Simulation summary

Within transition-state theory on r²SCAN+rVV10, the reaction Si-Si + HF → Si-F + H-Si of one molecule with one Si-Si bond in hydrogenated amorphous silicon carbide (SiC:H) with 42% H (modelled as Si40C44H60) (at one 2.4 Å bond picked as typical, with the attacked Si bonded to 1 H, 1 C and 2 Si, and the leaving Si to 3 C and 1 Si at angles of 89°, 111° and 119° to the bond) (remark: not checked against measurements; the glass is a bond-switching model; other bonds change too; the highest of 2 saddles; no tunnelling or back reaction) is found to have a log10 of the prefactor in s⁻¹ (including the zero-point term, 25 °C) of 14.2, a log10 of the rate constant in s⁻¹ (once the molecule is beside the bond, 400 °C) of -2.0, a log10 of the rate per bond in s⁻¹ (in equilibrium with the gas at 1 bar, 400 °C) of -4.9, a log10 of the prefactor in s⁻¹ (including the zero-point term, 400 °C) of 13.0, a log10 of the rate constant in s⁻¹ (once the molecule is beside the bond, 900 °C) of 4.1 and a log10 of the rate per bond in s⁻¹ (in equilibrium with the gas at 1 bar, 900 °C) of -0.1.
The reaction Si-H + CH3OH → Si-OCH3 + H2 of one molecule with one Si-H bond in a-SiCN:H with 39 at.% H (modeled as Si36N22C28H54) (single typical site, bond length 1.49 Å, target Si coordination: 1 H, 2 N, 1 C, leaving H coordination: 1 Si) was studied in transition-state theory on r²SCAN+rVV10 (remark: not checked against measurements; the glass is a bond-switching model; no tunnelling or back reaction), where its log10 of the prefactor in s⁻¹ (including the zero-point term, 25 °C) equals 14.7, its log10 of the rate constant in s⁻¹ (once the molecule is beside the bond, 400 °C) equals -1.5, its log10 of the rate per bond in s⁻¹ (in equilibrium with the gas at 1 bar, 400 °C) equals -6.1, its log10 of the prefactor in s⁻¹ (including the zero-point term, 400 °C) equals 13.5, its log10 of the rate constant in s⁻¹ (once the molecule is beside the bond, 900 °C) equals 4.5 and its log10 of the rate per bond in s⁻¹ (in equilibrium with the gas at 1 bar, 900 °C) equals -1.5.
The reaction Si-O + H2O → Si-OH + H-O of one molecule with one Si-O bond in amorphous carbon-doped silicon oxide (SiCOH) with a methyl/Si molar ratio of two thirds (represented by Si27C18O45H54) (for one 1.63 Å Si–O bond chosen for its low-energy transition state, attacked Si coordinated by 4 O, leaving O by 2 Si, Si–O–Si angle 126°) was studied in transition-state theory on r²SCAN+rVV10 (remark: not checked against measurements; the glass is a bond-switching model; no tunnelling or back reaction), where its log10 of the prefactor in s⁻¹ (including the zero-point term, 900 °C) equals 11.8.
Within transition-state theory on r²SCAN+rVV10, the reaction Si-O + H2O → Si-OH + H-O of one molecule with one Si-O bond in hybrid organosilica glass (SiCOH) with CH2 substituted for one in four bridging oxygens (simulation cell Si32C16O48H32) (for one representative 1.63 Å Si–O bond, attacked Si coordinated by 4 O, leaving O by 2 Si, Si–O–Si angle 144°) (remark: not checked against measurements; the glass is a bond-switching model; rough, as the saddle's unstable mode wasn't resolved; no tunnelling or back reaction) is found to have a log10 of the prefactor in s⁻¹ (including the zero-point term, 25 °C) of 10.8, a log10 of the rate constant in s⁻¹ (once the molecule is beside the bond, 400 °C) of -3.6, a log10 of the rate per bond in s⁻¹ (in equilibrium with the gas at 1 bar, 400 °C) of -6.8, a log10 of the prefactor in s⁻¹ (including the zero-point term, 400 °C) of 10.5, a log10 of the rate constant in s⁻¹ (once the molecule is beside the bond, 900 °C) of 2.3 and a log10 of the rate per bond in s⁻¹ (in equilibrium with the gas at 1 bar, 900 °C) of -1.9.
Within transition-state theory on r²SCAN+rVV10, the reaction Si-N + H2S → Si-SH + H-N of one molecule with one Si-N bond in amorphous Si44N62H26 (a model of SiN:H at 20 at.% H concentration) (at one 1.79 Å bond picked for a low transition state, with the attacked Si bonded to 1 H and 3 N, and the leaving N to 1 H and 2 Si at angles of 119° and 126° to the bond) (remark: not checked against measurements; the glass is a bond-switching model; no tunnelling or back reaction) is found to have a log10 of the prefactor in s⁻¹ (including the zero-point term, 25 °C) of 13.6, a log10 of the rate constant in s⁻¹ (once the molecule is beside the bond, 400 °C) of 9.8, a log10 of the prefactor in s⁻¹ (including the zero-point term, 400 °C) of 13.0, a log10 of the rate constant in s⁻¹ (once the molecule is beside the bond, 900 °C) of 11.0 and a log10 of the prefactor in s⁻¹ (including the zero-point term, 900 °C) of 12.8.
Within transition-state theory on r²SCAN+rVV10, the reaction P-O + HF → P-F + H-O of one molecule with one P-O bond in phosphosilicate glass with one P to eight Si (modelled as Si32P4O74) (at one 1.57 Å bond picked as typical, with the attacked P bonded to 4 O, and the leaving O to 1 P and 1 Si at an angle of 132° to the bond) (remark: not checked against measurements; the glass is a bond-switching model; other bonds change too; the highest of 2 saddles; the H passes by way of another atom; a higher saddle may lie on the way; no tunnelling or back reaction) is found to have a log10 of the prefactor in s⁻¹ (including the zero-point term, 25 °C) of 13.5, a log10 of the rate constant in s⁻¹ (once the molecule is beside the bond, 400 °C) of 3.5, a log10 of the rate per bond in s⁻¹ (in equilibrium with the gas at 1 bar, 400 °C) of -1.6, a log10 of the prefactor in s⁻¹ (including the zero-point term, 400 °C) of 13.0, a log10 of the rate constant in s⁻¹ (once the molecule is beside the bond, 900 °C) of 7.4 and a log10 of the rate per bond in s⁻¹ (in equilibrium with the gas at 1 bar, 900 °C) of 1.3.
The reaction Si-F + NH3 → Si-NH2 + HF of one molecule with one Si-F bond in fluorosilicate glass (SiOF) with 7% F (modelled as Si36F8O68) (at one 1.58 Å bond picked as typical, with the attacked Si bonded to F at 1.58, O at 1.61, O at 1.61 and O at 1.61 Å, and the leaving F to 1 Si) was studied in transition-state theory on r²SCAN+rVV10 (remark: not checked against measurements; the glass is a bond-switching model; no tunnelling or back reaction), where its log10 of the prefactor in s⁻¹ (including the zero-point term, 900 °C) equals 13.1.
Within transition-state theory on r²SCAN+rVV10, the reaction Si-N + H2 → Si-H + H-N of one molecule with one Si-N bond in amorphous Si2N2O network (one representative bond, length 1.73 Å, reacting Si center with 1 O and 3 N neighbors, departing N with 3 Si at 86° and 119° relative to the bond) (remark: not checked against measurements; a learned potential made the glass; other bonds change too; the highest of 3 saddles; rough, as the saddle's unstable mode wasn't resolved; the attacked bond doesn't fully break; no tunnelling or back reaction) is found to have a log10 of the prefactor in s⁻¹ (including the zero-point term, 25 °C) of 11.0, a log10 of the rate constant in s⁻¹ (once the molecule is beside the bond, 400 °C) of -2.4, a log10 of the rate per bond in s⁻¹ (in equilibrium with the gas at 1 bar, 400 °C) of -16.2, a log10 of the prefactor in s⁻¹ (including the zero-point term, 400 °C) of 11.7, a log10 of the rate constant in s⁻¹ (once the molecule is beside the bond, 900 °C) of 3.7 and a log10 of the rate per bond in s⁻¹ (in equilibrium with the gas at 1 bar, 900 °C) of -6.7.